DFT results

formula, space group, case, functional, result
Sc₂Zn₄AlGa₃, "C222, #21", -, DFT-HSE06, energy of formation -0.29 eV per atom
C₂BiO₃, "C2/m, #12", -1.6% biaxial strain in the (100) plane, r2SCAN+D3(BJ), volume 13.5 Å³ per atom